r²SCAN shifted to the HSE06 gap gives K3CaMg2F9 in P-3m1 an absorption threshold for vertical transitions at α = 1 μm⁻¹ of 9.46 eV, a calculated absorption onset energy minus bandgap of 0.31 eV, an absorption threshold for vertical transitions at α = 10 μm⁻¹ of 10.04 eV, a direct absorption coefficient at 589 nm of 0.00 per μm and a η_max of an ideal 0.5 μm thick solar cell (direct transitions only) of 0.0 %.
r²SCAN+rVV10 gives MoO2(NO3)2 in P21/c a second-order elastic constant C11 of 28.6 GPa, a second-order elastic constant C12 of 4.7 GPa, a second-order elastic constant C13 of 9.2 GPa, a second-order elastic constant C22 of 24.7 GPa, a second-order elastic constant C23 of 5.4 GPa and a second-order elastic constant C33 of 19.9 GPa.
r²SCAN+rVV10 predicts that RbNaTlSb in R3m has an energy above the hull (EAH) of 30 meV atom⁻¹, an E_coh of 2.18 eV/atom, a density of 4.94 g/cm³ and a formation energy E_f calculated with spin–orbit coupling (SOC) of -0.406 eV/atom.
hybrid DFT (HSE06) predicts that Au7GaGe2 in Cmmm has a calculated E_gap of 0.0 eV.
DFT (r2SCAN) gives NbRhPt in Cmcm a Nb 4d electron count per atom (filled states) of 4.1, a niobium 4d band centre (filled states only, Fermi level at zero) of -3.15 eV, a Rh 4d electron count per atom (filled states) of 8.2, a rhodium 4d band centre (filled states only, Fermi level at zero) of -3.09 eV, a Pt 5d electron count per atom (filled states) of 8.8 and a platinum 5d band centre (filled states only, Fermi level at zero) of -4.08 eV.
r²SCAN+rVV10 shifted to the HSE06 gap gives CuC3N3H4Cl in P-1 a refractive index n for 589 nm light polarised at 48° to the c axis of 1.66, a principal refractive index at 589 nm approximately along b* of 1.87 and a refractive index at 589 nm for light polarized at 24° to a of 1.98.
DFT (r2SCAN) predicts that UNTe in P4/nmm has a Bader volume averaged over U sites of 17.9 Å^3, a Bader volume averaged over N sites of 11.1 Å^3 and a Bader volume averaged over Te sites of 36.7 Å^3.
DFT (r2SCAN) gives Ti2IrPtCu2In2 in P-4m2 a Cu 3d electron count per atom (filled states) of 9.7, a copper 3d band centre (filled states only, Fermi level at zero) of -3.20 eV, an In 5s electron count per atom (filled states) of 1.2, an indium 5s band centre (filled states only, Fermi level at zero) of -6.89 eV, an In 5p electron count per atom (filled states) of 2.7 and an indium 5p band centre (filled states only, Fermi level at zero) of -3.61 eV.